a shorted capacitor of polar (Pca21) Hf0.5Zr0.5O2 (001) between W(110) electrodes, 8 cation planes thick, ordered alloy, bcc W strained to fit the film, abrupt single-domain model, polarization counted from cubic fluorite, with Sr in place of all the outermost cations and 1 O removed for each outermost cation at its top interface, polarized away from the top interface | LDA on r2SCAN+rVV10 geometries (remark: not checked against measurements) | out-of-plane electric field E_z inside the film (negative if antiparallel to P) 5.5 MV/cm
parallel-plate capacitor of wurtzite-type GaN(0001) with both V(110) plates grounded, N = 8 cation layers, bcc V electrodes in-plane strained to the film, one domain | r2SCAN+rVV10 (remark: not checked against measurements; an interface reacted; a band edge is near the Fermi level in r2SCAN+rVV10, so carriers may spill into the film) | out-of-plane electric field E_z inside the film (negative if antiparallel to P) 6.5 MV/cm
a shorted capacitor of polar (Pca21) Hf0.5Zr0.5O2 (111) between Ru(0001) electrodes, 6 cation planes thick, ordered alloy, hcp Ru strained to fit the film, single domain, polarization counted from cubic fluorite, with Ga in place of all the outermost cations and 1/2 O removed for each outermost cation at its top interface, polarized away from the top interface | r2SCAN+rVV10 (remark: not checked against measurements) | out-of-plane electric field E_z inside the film (negative if antiparallel to P) -1.3 MV/cm
polar Pca2_1 Hf0.5Zr0.5O2(001) slab between two RuAl(110) electrodes held at the same potential, 8 cation planes thick, ordered alloy, CsCl-type RuAl strained to fit the film, abrupt single-domain model, polarization counted from cubic fluorite, with 1 O added for each outermost cation at its top interface, polarized toward the top interface | RPBE on r2SCAN+rVV10 geometries (remark: not checked against measurements) | out-of-plane electric field E_z inside the film (negative if antiparallel to P) -0.3 MV/cm
a shorted capacitor of polar (Pca21) Hf0.5Zr0.5O2 (001) on Ti-ended TiN(111) and under Mo(110), 8 cation planes thick, ordered alloy, rock-salt TiN and bcc Mo strained to fit the film, abrupt single-domain model, polarization counted from cubic fluorite, polarized toward the top interface | RPBE on r2SCAN+rVV10 geometries (remark: not checked against measurements) | out-of-plane electric field E_z inside the film (negative if antiparallel to P) 3.3 MV/cm
parallel-plate capacitor of wurtzite-type Al0.67Sc0.33N(0001) with both Pt(111) plates grounded, 8-cation-plane film, zigzag-chain ordered alloy, fcc Pt electrodes strained in-plane to match the film, sharp interfaces, single domain, Mo monolayer in place of the interfacial Pt plane of the top electrode, P directed away from the top interface | RPBE on r2SCAN+rVV10 geometries (remark: not checked against measurements; an electrode reconstructed) | out-of-plane electric field E_z inside the film (negative if antiparallel to P) 7.8 MV/cm
parallel-plate capacitor of wurtzite-type Al0.67Sc0.33N(0001) with both Mo(110) plates grounded, 8 cation planes thick, ordered alloy with zigzag chains of the rarer cation, bcc Mo strained to fit the film, abrupt single-domain model, with Nb in place of the metal of the electrode's first plane at its top interface, polarized away from the top interface | LDA on r2SCAN+rVV10 geometries (remark: not checked against measurements) | out-of-plane electric field E_z inside the film (negative if antiparallel to P) 3.9 MV/cm
a shorted capacitor of polar (Pca21) Hf0.5Zr0.5O2 (001) between Ti-ended TiN(111) electrodes, 8 cation planes thick, ordered alloy, rock-salt TiN strained to fit the film, single domain, polarization counted from cubic fluorite, with Ge in place of all the outermost cations at its top interface, polarized away from the top interface | RPBE on r2SCAN+rVV10 geometries (remark: not checked against measurements; an interface reacted; the film became distorted at an interface) | out-of-plane electric field E_z inside the film (negative if antiparallel to P) -10.0 MV/cm
zero-bias MIM junction of FE Hf0.5Zr0.5O2(001) (Pca2_1) with Mo(110) on both sides, 8 cation planes thick, ordered alloy, bcc Mo strained to fit the film, abrupt single-domain model, polarization counted from cubic fluorite, with 1/6 O removed for each outermost cation at its top interface, polarized away from the top interface | TASK on r2SCAN+rVV10 geometries (remark: not checked against measurements) | out-of-plane electric field E_z inside the film (negative if antiparallel to P) -0.7 MV/cm
zero-bias junction of FE HfO2(001) (Pca2_1) with Ta-terminated TaC(111) on both sides, abrupt monodomain MFM stack, ferroelectric of 8 cation layers, rs-TaC strained to its lattice, P with respect to cubic fluorite | PBEsol on r2SCAN+rVV10 geometries (remark: not checked against measurements) | out-of-plane electric field E_z inside the film (negative if antiparallel to P) 4.4 MV/cm
short-circuited Pt/o-Hf0.5Zr0.5O2/Pt heterostructure (polar Pca2_1 phase, all layers (111)-oriented), 6 cation planes thick, ordered alloy, fcc Pt strained to fit the film, abrupt single-domain model, polarization counted from cubic fluorite, with 1 O added for each outermost cation at its top interface, polarized toward the top interface | PBEsol on r2SCAN+rVV10 geometries (remark: not checked against measurements; an electrode reconstructed) | out-of-plane electric field E_z inside the film (negative if antiparallel to P) 4.4 MV/cm
zero-bias junction of FE Hf0.5Zr0.5O2(001) (Pca2_1) with O-terminated IrO2(100) on both sides, 8 cation planes thick, ordered alloy, rutile IrO2 strained to fit the film, abrupt single-domain model, polarization counted from cubic fluorite, with 1/2 O added for each outermost cation at its top interface, polarized toward the top interface | RPBE on r2SCAN+rVV10 geometries (remark: not checked against measurements; an electrode reconstructed) | out-of-plane electric field E_z inside the film (negative if antiparallel to P) 3.9 MV/cm